First-principles data

HSE06@PBE predicts that Al₂GaIn₃N₆ [Cm, no. 8] has a calculated bandgap of 1.83 eV.
HSE06@PBE predicts that PtCdSr₃O₆ [R3̄c, no. 167] (on the lattice of Sr3MgPtO6) has a calculated bandgap of 3.86 eV.